{"compound": "PtBi2", "space_group": "P31m", "system": "-1% biaxial strain in the (0001) plane", "method": "WC", "density of states within about 0.2 eV of the Fermi level [states/eV per atom]": 0.375}
{"compound": "Na4MnN2S", "space_group": "P4/mmm", "method": "LDA", "density of states within about 0.2 eV of the Fermi level [states/eV per atom]": 0.227}